Simulation summary

According to PET-OMAD-S (machine-learned potential), Pd$_{3}$PtCu$_{4}$ [Im$\bar{3}$m] has a formation energy of -0.11 eV/atom.
At the HSE level, BaTaRhO$_{6}$ [P312] shows a formation energy of -2.06 eV/atom.